Simulation summary

We ran BEEF-vdW on tetragonal Mg-Ti-Ir compound MgTi2Ir2 (P4/mbm) and found that its density of states within about 0.2 eV of the Fermi level is 0.725 states/eV per atom.

We ran HSEsol on the (10-10) facet of D019 Ti3Sn (d_slab = 5.1 Å) and found that its density of states within about 0.2 eV of the Fermi level is 1.153 states/eV per atom.

We ran DFT-HSE06 on a (001) film of La3Pt3P2 (about 8 Å thick (on the ordered crystal's own axes), with Ag for the outermost Pt) and found that its density of states within about 0.2 eV of the Fermi level is 0.520 states/eV per atom.

We ran DFT-PBEsol on a (010) thin film of Y6C2NTe3 (~11 Å slab cut parallel to {11-20} of the hexagonal parent structure, with S occupying the outermost Te sites) and found that its density of states within about 0.2 eV of the Fermi level is 0.435 states/eV per atom.

We ran DFT-PBEsol on the (100) surface of TiCo (Pnma) (13.0 Å film) and found that its density of states within about 0.2 eV of the Fermi level is 0.822 states/eV per atom.

We ran DFT-PBEsol on the (100) facet of orthorhombic Ti-Mo compound TiMo6 (Fmmm) (d_slab = 7.8 Å) and found that its density of states within about 0.2 eV of the Fermi level is 0.992 states/eV per atom.

When the (110) facet of cubic Ti-Nb-V compound TiNb2V (F-43m) (d_slab = 9.0 Å) is calculated with DFT-r2SCAN, the density of states within about 0.2 eV of the Fermi level is 1.083 states/eV per atom, the spin polarisation near the Fermi level is 1.40 % and the largest spin moment on one atom is 2.305 μB.

We ran DFT-PBEsol on monoclinic Sr-Zn-Sn compound SrZnSn2 (P21/m) and found that its density of states within about 0.2 eV of the Fermi level is 0.245 states/eV per atom.